Simulation summary

* ordered Sn$_{0.5}$Ge$_{1.5}$C in P3m1: LAK DOS within ~0.2 eV of E$_{F}$ 0.097 states/eV per atom
* NiTeMoO6 in P21212: r2SCANh (remark: not the ground state) maximum spin magnetic moment on a single atom 1.735 μB
* In3GaBN5 in R3m: PET-OMat-S (machine-learned potential) cell volume per atom 13.2 Å3/atom
* GaAlO3 in R3m: PBEsol stiffness matrix element C33 376.8 GPa, stiffness matrix element C44 113.8 GPa, ν$_{VRH}$ 0.295, v$_{L}$ (polycrystal) 8.374 km s⁻¹, isotropic aggregate V$_{S}$ 4.514 km s⁻¹, θ$_{D}$ from the mean sound velocity 706.2 K
* MnFeCo$_{3}$PtNi$_{2}$ in P2/m, +2.4% biaxial strain in the (001) plane: PBEsol cell parameter a 5.186 angstrom, b 3.613 angstrom, cell length c 5.011 angstrom, mass per unit volume 10.62 g/cc, mean NN distance 2.458 angstrom, shortest Fe–neighbor distance in the first coordination shell 2.505 angstrom
* L12 VPd$_{3}$, spins parallel: r2SCAN DOS within ~0.4 eV of E$_{F}$ 0.929 states/eV per atom, spin polarization near the Fermi level 50.14 %, maximum spin magnetic moment on a single atom 1.619 μB
* MgV$_{2}$S$_{4}$ in Pnnm: PET-OMat-S (machine-learned potential) Voigt–Reuss–Hill shear modulus 53.35 GPa, Young's modulus (Voigt–Reuss–Hill average) 133.5 GPa, ν$_{VRH}$ 0.251, v$_{L}$ (polycrystal) 6.656 km s⁻¹, isotropic aggregate V$_{S}$ 3.836 km s⁻¹, θ$_{D}$ from the mean sound velocity 496.6 K
* Pb$_{2}$ZnS$_{2}$Se in Cmc2$_{1}$: WC effective mass of electrons 0.37 m0